DFT results

According to GFN1-xTB (tight binding), SnSiGe2 in #115 has a V/N of 25.2 Å³ per atom.